[DFT (r2SCAN)] Na3AsS4 [I-43m]: high-frequency dielectric constant = 4.22, min. optical phonon freq. (Γ point) = 70 cm⁻¹, maximum zone-center phonon frequency with LO-TO splitting = 423 cm⁻¹, mean infrared-active phonon frequency = 81 cm⁻¹